Simulation summary

crystal & symmetry & system & theory & remark & result \\
\hline
Be1 Cu1 Ga1 Se3 & Cm & V$_{\mathrm{Ga}}$, under the most favorable growth conditions for the defect & r²SCAN with HSE06 band edges & further charges may be stable & formation energy with the Fermi level at midgap 0.33 eV \\
Be1 Te4 Zn3 & P$\bar{4}$3m & Zn$_{\mathrm{Te}}$ & DD-RSH-CAM & - & double acceptor level (1-/2-) above E$_v$ 2.29 eV; double acceptor level (1-/2-) below E$_c$ 0.86 eV \\
wurtzite BeSe & P6$_3$mc & O$_{\mathrm{Se}}$, under the most favorable growth conditions for the defect & r²SCAN with HSE06 band edges & - & defect formation energy at the valence band maximum (q = 0) 2.15 eV; defect formation energy at the valence band maximum (q = -1) 5.68 eV; defect formation energy at the valence band maximum (q = -2) 8.62 eV \\
C3 Ta4 (01$\bar{1}$2) & R3m & C-terminated, with Ta beneath and, on the other side, Ta-terminated, with Ta and 2 C beneath & r2SCAN & - & average surface energy 2.92 J/m²; mean direction-averaged surface stress (tensile positive) 2.5 N/m \\
BaNd2NiO5 & Immm & (010) surface, ending in 2 O over BaNd2NiO & r²SCAN+U & 4f moments left out & local moment on the nickel atoms nearest the surface 1.57 μ_B \\
Mg4 Se5 Zn1 & R3m & Li$_{\mathrm{Zn}}$ & r²SCAN+rVV10 with HSE06 band edges & further charges may be stable & acceptor level (0/1-) above E$_v$ 0.85 eV; acceptor level (0/1-) below E$_c$ 2.20 eV \\
S2 Si1 & P2$_1$/c & F$_{\mathrm{S}}$, 4e (0.25, 0.14, 0.49) & r²SCAN+rVV10 with HSE06 band edges & - & number of unpaired electrons (q = +1) 0.00; number of unpaired electrons (q = 0) 1; number of unpaired electrons (q = -1) 0.00 \\
Mg1 O4 S1 & Cmcm & N$_{\mathrm{O}}$, Wyckoff site 8g, x = 0.23, y = 0.46, z = 0.25 & r²SCAN with HSE06 band edges & further charges may be stable & number of unpaired electrons (q = 0) 1; number of unpaired electrons (q = -1) 0.00 \\
Ba1 Co1 Si1 & P4/nmm & - & r²SCAN+rVV10 & - & net spin moment 0.1 μB per atom \\
beta-Ti$_3$Au (1 1 0) & - & terminated by half a plane of Au, with Ti beneath & r2SCAN & - & mean tensile surface stress (τ$_{11}$ + τ$_{22}$)/2 1.9 N/m \\
Pt2RhSb & P4/mmm & (111) surface, ending in Pt2RhSb over Pt2RhSb & r2SCAN & - & work function Φ 4.9 eV \\
N2 W1 (1 0 0) & Fd$\bar{3}$m & terminated by half a plane of N, with W beneath, from the bulk band edges & HSE06 & - & ionisation energy 6.5 eV \\
Br2 Se2 Th1 & C2/m & - & r²SCAN+rVV10 & - & theoretical minimum direct energy gap 1.68 eV; theoretical SOC-corrected band gap 1.61 eV \\
Ge1 In2 Se1 & I$\bar{4}$2d & N$_{\mathrm{Se}}$ & r²SCAN+rVV10 with HSE06 band edges & - & acceptor level (0/1-) above E$_v$ 0.04 eV; acceptor level (0/1-) below E$_c$ 0.45 eV \\
LaCu$_x$Ga$_{1-x}$O$_3$ (x = 0.875) & R$\bar{3}$c & random mixed crystal & HSE06 & - & theoretical energy band gap 1.7 eV \\
rock salt CaS & - & S$_{\mathrm{i}}$ & DD-RSH-CAM & - & double donor level (2+/1+) above E$_v$ 0.22 eV; double donor level (2+/1+) below E$_c$ 4.01 eV; donor level (1+/0) above E$_v$ 0.80 eV; donor level (1+/0) below E$_c$ 3.43 eV; transition level (0/2-) above E$_v$ 4.11 eV; transition level (0/2-) below E$_c$ 0.11 eV \\
Si1 Y1 (1 0 0) & P2$_1$/m & terminated by half a plane of Si, with Y, Si1 Y1, Y, Si, Si, Y, half a plane of Si and Y2Si beneath & r2SCAN & - & work function Φ 3.0 eV \\
ErBi2O4Cl & P4/mmm & Bi on Er's site & HSE06 & further charges may be stable; 4f levels left out & transition level (2+/0) above E$_v$ 0.65 eV; transition level (2+/0) below E$_c$ 1.80 eV \\
H6 Na1 Ru1 Y1 & F$\bar{4}$3m & Zr$_{\mathrm{Y}}$ & r²SCAN with HSE06 band edges & - & donor level (1+/0) above E$_v$ 3.61 eV; donor level (1+/0) below E$_c$ 0.33 eV \\
Al2 P4 Sr3 & C2/c & P$_{\mathrm{Al}}$ & r²SCAN with HSE06 band edges & further charges may be stable & no-phonon line energy for electron trapping by the defect in charge state +2 1.15 eV; Franck–Condon shift for electron capture at charge +2 0.48 eV; average vibrational quantum for electron capture by a centre of charge +2 26 meV; lower-bound Huang-Rhys factor for capture of an electron by the defect with charge +2 18.6; classical barrier for electron capture by multiphonon emission at a center of charge +2 0.24 eV; emission maximum assuming radiative electron capture by a center of charge +2 0.67 eV \\
H2 K1 O2 P1 (1 1 0) & C2/c & H-terminated, with HPO beneath, from the bulk band edges & r2SCAN & - & ionisation energy 6.5 eV \\
O2 Si1 & C222$_1$ & N$_{\mathrm{O}}$, 4b site (0, 0.15, 0.25), under growth conditions most favorable to the defect & r²SCAN with HSE06 band edges & - & formation energy with the Fermi level at midgap 2.58 eV \\
Hf1 O4 Zr1 & Pc & nearest-neighbor La$_{\mathrm{Hf}}$–La$_{\mathrm{Hf}}$ pair, ordered mixed crystal & PBE0 & La_Hf–La_Hf(-2) can rearrange into a lower defect; La_Hf–La_Hf can rearrange into a lower defect & complex binding energy for (La$_{\mathrm{Hf}}$-La$_{\mathrm{Hf}}$)$^{2-}$ formed from La$_{\mathrm{Hf}}^{1-}$ + La$_{\mathrm{Hf}}^{1-}$ (positive if bound) -0.26 eV \\
Al4 Cu1 Mg1 & Cmcm & Al–Mg antisite pair, charge: 0 & r2SCAN & - & ΔE for site exchange of a nearby atom pair 0.65 eV \\
Ge1 P4 Sn1 Zn2 (1 0 1) & I$\bar{4}$ & Zn-terminated, with P beneath, from the bulk band edges & r2SCAN & - & ionisation energy 5.2 eV \\
rutile GeO$_2$ & - & interstitial Li diffusion, +1 charge state & HSE06 & - & migration energy barrier along the [0 0 1] direction 0.02 eV \\
α-BaZn2As2 & Pnma & interstitial Zn & r²SCAN with HSE06 band edges & further charges may be stable & ZPL position for hole capture by a center of charge +1 0.48 eV; Franck-Condon shift d$_{FC}$ for capture of a hole by a center of charge +1 0.28 eV; avg. phonon energy (h⁺ capture at q = +1) 18 meV; Huang–Rhys factor (lower bound) for hole capture in the +1 charge state 15.7; classical nonradiative hole-trapping barrier (defect charge +1 before capture) 0.03 eV \\
ZnS$_{1-x}$O$_x$ (x = 0.077) & F$\bar{4}$3m & random mixed crystal & r2SCAN & - & enthalpy of mixing 23.1 meV atom⁻¹; interaction parameter Ω 0.651 eV per shared site; mass density 4.24 g/cc; relative excess volume V^E/V$_{Vegard}$ -0.2 % \\
O12 Te1 Y6 & R$\bar{3}$ & V$_{\mathrm{Y}}$ & r²SCAN with HSE06 band edges & further charges may be stable & number of unpaired electrons (q = +1) 0.00; number of unpaired electrons (q = 0) 1; number of unpaired electrons (q = -2) 1; number of unpaired electrons (q = -3) 0.00 \\
Sr2YbTaO6 & P21/c & (10-1) surface, ending in O over O and O & r2SCAN & - & surface formation energy 1.3 J/m² \\
Ba1 Ca1 Mg1 P1 Sb1 & Cmc2$_1$ & K$_{\mathrm{Ba}}$ & HSE06 & - & acceptor level (0/1-) above E$_v$ 0.04 eV; acceptor level (0/1-) below E$_c$ 1.26 eV \\
Cu2MgSnTe4 & I-4 & (103) surface, ending in Te over Cu & r²SCAN+rVV10 & - & work function Φ 5.3 eV \\